compound	space group	system	functional	remark	result
gaseous Pt(OH)(dmap)⁺	-	doublet, cation of: (1-dimethylamino-2-propoxo)(hydroxo)platinum	ωB97X-D3(BJ)	-	vibrational zero-point energy 5.172 eV
bare θ-TaN(0001), ending in Ta	-	C atom (in CH2O; bonded to H and O, and to 3 Ta of the surface) of reacted HCOOH (split into CH2O (on Ta) and O (on Ta)), areal coverage of 1.12 per square nanometer	r2SCAN on r2SCAN+rVV10 geometries	the surface is metastable, as it has a lower form; other products may be lower	ground-state Bader charge of C -0.41 e; Bader charge on core-ionised C, counting the hole's positive charge -0.87 e; increase in the adsorbate's Bader electron population with the core hole (an overestimate of the charge transfer) 0.83
wurtzite ZnO	P63mc	Mo on Zn's site, charge +2, spin 1, about C3v symmetry, nucleus: Zn with 4 O at 1.92 to 2.13 Å, 3.05 Å from the atom with the most spin, mean of 3 alike	DD-PBE0 on HSE06 geometries	the isotropic part lacks core polarization	⁶⁷Zn Fermi contact parameter a 10.1 MHz; axial hyperfine parameter b(⁶⁷Zn) (where A∥ = a + 2b) 0.24 MHz
Zr in place of one Ni atom 4.4 Å below the Ni-terminated δ-Ni2Si(100) surface	-	axes b < a < c	RPBE on rescaled rev-vdW-DF2 geometries	the same calculation in rev-vdW-DF2 missed its lab check on pure metals; the clean slab may be magnetic	incorporation energy of Zr in place of Ni with respect to crystalline Zr and ferromagnetic crystalline Ni 0.50 eV